Computed values

r2SCAN gives Cs3 F7 Pb2 [Cmc2<sub>1</sub>, orthorhombic] a net magnetization of 0.00 μB per atom.

PBEsol gives Sc2InN [P63/mmc] a net magnetization of 0.00 μB per atom.

r2SCAN gives Au5 Hg1 K1 S4 [P2/m, monoclinic] a net magnetization of 0.00 μB per atom.

r2SCAN+rVV10 gives O3 Po1 Ra1 [I4/mcm, tetragonal] a net magnetization of 0.00 μB per atom.

r2SCAN+rVV10 predicts that Y1 Zn5 [P6/mmm, hexagonal] has a net magnetization of 0.00 μB per atom.

r2SCAN gives B2 Ir2 Ti3 [Cmmm, orthorhombic] a net magnetization of 0.00 μB per atom.

r2SCAN gives C1 Ga1 Mg1 N3 [P3m1, trigonal] a net magnetization of 0.00 μB per atom.

rev-vdW-DF2 gives K1 Pt1 Sc2 Te6 [R-3m, rhombohedral] a net magnetization of 0.00 μB per atom.

r2SCAN gives CuBe2Ta3N3 [P3m1] a net magnetization of 0.00 μB per atom.

r2SCAN+D4 gives scandium thiophosphate [P-1, triclinic] a net magnetization of 0.00 μB per atom.

r2SCAN gives Li3VS4 [I-42m] a net magnetization of 0.00 μB per atom.

r2SCAN+rVV10 gives mercurous tungstate [P2/c, monoclinic] a net magnetization of 0.00 μB per atom.

r2SCAN+rVV10 predicts that Cd1 Ge4 Rb2 [Imm2, orthorhombic] has a net magnetization of 0.00 μB per atom.

r2SCAN predicts that F12 Mg4 Na3 Rb1 [R32, rhombohedral] has a net magnetization of 0.00 μB per atom.

r2SCAN predicts that As3 Na1 Zn4 [R-3m, rhombohedral] has a net magnetization of 0.00 μB per atom.

r2SCAN+rVV10 predicts that K2AlHTe2 [Ibam] has a net magnetization of 0.00 μB per atom.

r2SCAN+D4 gives antimony pentachloride [P6<sub>3</sub>/mmc, hexagonal] a net magnetization of 0.00 μB per atom.

r2SCAN gives Li6 S11 Zr4 [P-1, triclinic] a net magnetization of 0.00 μB per atom.

r2SCAN predicts that Cu1 La3 S7 Sn1 [P6<sub>3</sub>, hexagonal] has a net magnetization of 0.00 μB per atom.

HSE06+D3 predicts that Br1 Cl1 H1 Sc1 [Cmc2<sub>1</sub>, orthorhombic] has a net magnetization of 0.00 μB per atom.

r2SCAN predicts that Ca1 In4 Mg1 Sn2 [P4/mmm, tetragonal] has a net magnetization of 0.00 μB per atom.

r2SCAN predicts that Sb1 Sn2 Te2 [I4/m, tetragonal] has a net magnetization of 0.00 μB per atom.

HSE06 gives Hf1 Li2 N2 [P-3m1, trigonal] a net magnetization of 0.00 μB per atom.

PBE0 predicts that O8 Sn1 Ti1 Zn4 [Pmc2<sub>1</sub>, orthorhombic] has a net magnetization of 0.00 μB per atom.